{"compound": "gaseous AlMe2(NH3)", "system": "name: amminedimethylaluminium", "method": "binary-encounter-Bethe (BEB) theory on G0W0 levels//ωB97X-D3(BJ)", "remark": "this method missed its lab check", "maximum total electron-impact ionization cross section [Å²]": 14.3}
{"compound": "gaseous La(NCO)3", "system": "name: tris(isocyanato)lanthanum", "method": "binary-encounter-Bethe (BEB) theory on G0W0 levels//ωB97X-D3(BJ)", "remark": "not checked against measurements", "maximum total electron-impact ionization cross section [Å²]": 19.2, "electron kinetic energy at the ionisation cross-section peak (E_peak) [eV]": 87}
{"compound": "gaseous [LiI]2", "system": "name: lithium iodide dimer", "method": "binary-encounter-Bethe (BEB) theory on Hartree-Fock orbitals with an ωB97M-V threshold", "remark": "this method missed its lab check", "maximum total electron-impact ionization cross section [Å²]": 14.7}
{"compound": "gaseous SiCl2(SMe)", "system": "name: dichloro(methanethiolato)silicon", "method": "binary-encounter-Bethe (BEB) theory on Hartree-Fock orbitals with an ωB97M-V threshold", "remark": "this method missed its lab check", "maximum total electron-impact ionization cross section [Å²]": 15.3}
{"compound": "gaseous InH2(NEt2)", "system": "name: (diethylamido)dihydridoindium", "method": "binary-encounter-Bethe (BEB) theory on G0W0 levels//ωB97X-D3(BJ)", "remark": "this method missed its lab check", "maximum total electron-impact ionization cross section [Å²]": 19.8}
{"compound": "gaseous thd", "system": "name: the neutral radical of the 2,2,6,6-tetramethyl-3,5-heptanedionato ligand", "method": "binary-encounter-Bethe (BEB) theory on G0W0 levels//ωB97X-D3(BJ)", "remark": "this method missed its lab check", "maximum total electron-impact ionization cross section [Å²]": 31.8}
{"compound": "gaseous Cr(CO)5(OH2)", "system": "name: aquapentacarbonylchromium", "method": "binary-encounter-Bethe (BEB) theory on Hartree-Fock orbitals with an ωB97M-V threshold", "remark": "not checked against measurements; its ionization threshold is unsure", "maximum total electron-impact ionization cross section [Å²]": 19.1, "electron kinetic energy at the ionisation cross-section peak (E_peak) [eV]": 98}
{"compound": "gaseous BCl2(NSi2H6)", "system": "name: dichloro(disilylamino)borane", "method": "binary-encounter-Bethe (BEB) theory on Hartree-Fock orbitals with an ωB97M-V threshold", "remark": "this method missed its lab check", "maximum total electron-impact ionization cross section [Å²]": 16.9}
{"compound": "gaseous TiCp(OH)3", "system": "name: (cyclopentadienyl)trihydroxotitanium", "method": "binary-encounter-Bethe (BEB) theory on G0W0 levels//ωB97X-D3(BJ)", "remark": "not checked against measurements", "maximum total electron-impact ionization cross section [Å²]": 21.8, "electron kinetic energy at the ionisation cross-section peak (E_peak) [eV]": 80}
{"compound": "gaseous Cr(CO)5(NH3)", "system": "name: amminepentacarbonylchromium", "method": "binary-encounter-Bethe (BEB) theory on G0W0 levels//ωB97X-D3(BJ)", "remark": "not checked against measurements", "maximum total electron-impact ionization cross section [Å²]": 23.3, "electron kinetic energy at the ionisation cross-section peak (E_peak) [eV]": 90}
{"compound": "gaseous GeH2(NHMe2)", "system": "name: (dimethylamine)dihydridogermanium", "method": "binary-encounter-Bethe (BEB) theory on G0W0 levels//ωB97X-D3(BJ)", "remark": "this method missed its lab check", "maximum total electron-impact ionization cross section [Å²]": 13.9}
{"compound": "gaseous AlH2(iPr)", "system": "name: dihydrido(isopropyl)aluminium", "method": "binary-encounter-Bethe (BEB) theory on G0W0 levels//ωB97X-D3(BJ)", "remark": "this method missed its lab check", "maximum total electron-impact ionization cross section [Å²]": 13.2}
{"compound": "gaseous BMe2(NHtBu)", "system": "name: (tert-butylamino)dimethylborane", "method": "binary-encounter-Bethe (BEB) theory on G0W0 levels//ωB97X-D3(BJ)", "remark": "this method missed its lab check", "maximum total electron-impact ionization cross section [Å²]": 22.6}
{"compound": "gaseous SiF3", "system": "name: silicon trifluoride", "method": "binary-encounter-Bethe (BEB) theory on G0W0 levels//ωB97X-D3(BJ)", "remark": "this method missed its lab check", "maximum total electron-impact ionization cross section [Å²]": 5.81}
{"compound": "gaseous Ge(NMe2)4", "system": "name: tetrakis(dimethylamino)germane", "method": "binary-encounter-Bethe (BEB) theory on Hartree-Fock orbitals with an ωB97M-V threshold", "remark": "this method missed its lab check", "maximum total electron-impact ionization cross section [Å²]": 34.1}
{"compound": "gaseous VOCl", "system": "name: chlorooxovanadium", "method": "binary-encounter-Bethe (BEB) theory on G0W0 levels//ωB97X-D3(BJ)", "remark": "not checked against measurements", "maximum total electron-impact ionization cross section [Å²]": 8.95, "electron kinetic energy at the ionisation cross-section peak (E_peak) [eV]": 80}
{"compound": "gaseous PH2(OMe)", "system": "name: methoxyphosphine", "method": "binary-encounter-Bethe (BEB) theory on Hartree-Fock orbitals with an ωB97M-V threshold", "remark": "this method missed its lab check", "maximum total electron-impact ionization cross section [Å²]": 8.14}
{"compound": "gaseous Mn(allyl)", "system": "name: (allyl)manganese", "method": "binary-encounter-Bethe (BEB) theory on G0W0 levels//ωB97X-D3(BJ)", "remark": "not checked against measurements", "maximum total electron-impact ionization cross section [Å²]": 12.4, "electron kinetic energy at the ionisation cross-section peak (E_peak) [eV]": 72}
{"compound": "gaseous AsHCl2", "system": "name: dichloroarsine", "method": "binary-encounter-Bethe (BEB) theory on Hartree-Fock orbitals with an ωB97M-V threshold", "remark": "this method missed its lab check", "maximum total electron-impact ionization cross section [Å²]": 10.1}
{"compound": "gaseous SbHF", "system": "name: fluorohydridoantimony", "method": "binary-encounter-Bethe (BEB) theory on Hartree-Fock orbitals with an ωB97M-V threshold", "remark": "this method missed its lab check", "maximum total electron-impact ionization cross section [Å²]": 5.52}
{"compound": "gaseous HfCl(NMe2)3", "system": "name: chlorotris(dimethylamido)hafnium", "method": "binary-encounter-Bethe (BEB) theory on G0W0 levels//ωB97X-D3(BJ)", "remark": "not checked against measurements", "maximum total electron-impact ionization cross section [Å²]": 34.4, "electron kinetic energy at the ionisation cross-section peak (E_peak) [eV]": 72}
{"compound": "gaseous HNsBu2", "system": "name: di-sec-butylamine", "method": "binary-encounter-Bethe (BEB) theory on G0W0 levels//ωB97X-D3(BJ)", "remark": "this method missed its lab check", "maximum total electron-impact ionization cross section [Å²]": 26.3}
{"compound": "gaseous Bi(vinyl)2", "system": "name: divinylbismuth", "method": "binary-encounter-Bethe (BEB) theory on G0W0 levels//ωB97X-D3(BJ)", "remark": "this method missed its lab check", "maximum total electron-impact ionization cross section [Å²]": 16.0}
{"compound": "gaseous Fe(C4H6)", "system": "name: (butadiene)iron", "method": "binary-encounter-Bethe (BEB) theory on G0W0 levels//ωB97X-D3(BJ)", "remark": "not checked against measurements", "maximum total electron-impact ionization cross section [Å²]": 15.1, "electron kinetic energy at the ionisation cross-section peak (E_peak) [eV]": 77}
{"compound": "gaseous SnMe2", "system": "name: dimethyltin", "method": "binary-encounter-Bethe (BEB) theory on G0W0 levels//ωB97X-D3(BJ)", "remark": "this method missed its lab check", "maximum total electron-impact ionization cross section [Å²]": 11.6}
{"compound": "gaseous TeO2(OH)2", "system": "name: dihydroxodioxotellurium", "method": "binary-encounter-Bethe (BEB) theory on Hartree-Fock orbitals with an ωB97M-V threshold", "remark": "this method missed its lab check", "maximum total electron-impact ionization cross section [Å²]": 9.05}
{"compound": "gaseous SiCl(NH3)", "system": "name: amminechlorosilicon", "method": "binary-encounter-Bethe (BEB) theory on G0W0 levels//ωB97X-D3(BJ)", "remark": "this method missed its lab check", "maximum total electron-impact ionization cross section [Å²]": 11.6}
{"compound": "gaseous GeCl3(OCH2CF3)", "system": "name: trichloro(2,2,2-trifluoroethoxy)germane", "method": "binary-encounter-Bethe (BEB) theory on G0W0 levels//ωB97X-D3(BJ)", "remark": "this method missed its lab check", "maximum total electron-impact ionization cross section [Å²]": 20.7}
{"compound": "gaseous AlH", "system": "name: aluminium monohydride", "method": "binary-encounter-Bethe (BEB) theory on G0W0 levels//ωB97X-D3(BJ)", "remark": "this method missed its lab check", "maximum total electron-impact ionization cross section [Å²]": 4.94}
{"compound": "gaseous GaMe2F", "system": "name: fluorodimethylgallium", "method": "binary-encounter-Bethe (BEB) theory on G0W0 levels//ωB97X-D3(BJ)", "remark": "this method missed its lab check", "maximum total electron-impact ionization cross section [Å²]": 10.3}
{"compound": "gaseous TiOCl2", "system": "name: dichlorooxotitanium", "method": "binary-encounter-Bethe (BEB) theory on G0W0 levels//ωB97X-D3(BJ)", "remark": "not checked against measurements", "maximum total electron-impact ionization cross section [Å²]": 11.4, "electron kinetic energy at the ionisation cross-section peak (E_peak) [eV]": 77}
{"compound": "gaseous Nb(NH2)5", "system": "name: pentaamidoniobium", "method": "binary-encounter-Bethe (BEB) theory on G0W0 levels//ωB97X-D3(BJ)", "remark": "not checked against measurements", "maximum total electron-impact ionization cross section [Å²]": 21.1, "electron kinetic energy at the ionisation cross-section peak (E_peak) [eV]": 74}